DFT results

water-induced Si–Ge bond scission in aqueous Si(GeH3)2(OH)-GeH3 (a molecular model of SiGe), 3 further explicit waters, in pure water, associative path | ωB97M-V/SMD//B3LYP-D4 (remark: this method missed its lab check; the change with temperature is unreliable; a lower path may exist; ωB97M-V's barriers for Ge and SiGe are far above those from measured etch rates) | activation free energy at 80 °C (largest rise from the reactants or any earlier minimum): 103.6 kJ/mol | log10 of the reaction rate per bond in 1/s from the Eyring equation for pure water at 80 °C: -2.5 | activation free energy at 160 °C (largest rise from the reactants or any earlier minimum): 117.4 kJ/mol | log10 of the reaction rate per bond in 1/s from the Eyring equation for pure water at 160 °C: -1.2
the aqueous cleavage of the Si-O bond of Si(OH)-O at a corner of the cube Si8O12, whose other corners bear H (a cluster model of SiO2) by OH⁻, 3 further explicit waters, etchant at 1 mol/L, associative path | ωB97M-V/SMD//B3LYP-D4 (remark: this method missed its lab check; the change with temperature is unreliable) | activation free energy at 80 °C (largest rise from the reactants or any earlier minimum): 69.6 kJ/mol | base-10 logarithm of the per-bond Eyring rate in s⁻¹ at 80 °C and an etchant concentration of 1 mol L⁻¹: 2.6
aqueous Si(NH2)3-OSiH3 + H3PO4 reaction (Si–O cleavage, silicon oxynitride cluster model), 3 further explicit waters, etchant at 1 mol/L, associative path | ωB97M-V/SMD//B3LYP-D4 (remark: this method missed its lab check; the change with temperature is unreliable; probably overstates the barrier, as another protonated group would leave first) | Gibbs free energy barrier at 80 °C (largest rise from the reactants or any preceding minimum, including off-path minima): 116.1 kJ/mol | base-10 logarithm of the per-bond Eyring rate in s⁻¹ at 80 °C and an etchant concentration of 1 mol L⁻¹: -4.3 | Gibbs free energy barrier at 160 °C (largest rise from the reactants or any preceding minimum, including off-path minima): 116.9 kJ/mol | base-10 logarithm of the per-bond Eyring rate in s⁻¹ at 160 °C and an etchant concentration of 1 mol L⁻¹: -1.1
bond-breaking attack by aqueous H2O2, whose O–O bond stays intact, on the Y–O bond of the Y-silicate model cluster Y(OH)2(H2O)–OSi(OH)3, 3 further explicit waters, etchant at 1 mol/L, a path on which the metal first binds the new group | ωB97M-V/SMD//B3LYP-D4 (remark: this method missed its lab check; the change with temperature is unreliable; the metal has fewer neighbors than in many solids, so may react far more easily than its film; the metal may hold too few waters; ωB97M-V's barriers on metals are below measured ones; forms with a further bridge, which can be much lower, were left out) | Gibbs free energy barrier at 80 °C (largest rise from the reactants or any preceding minimum, including off-path minima): 54.8 kJ/mol | base-10 logarithm of the per-bond Eyring rate in s⁻¹ at 80 °C and an etchant concentration of 1 mol L⁻¹: 4.8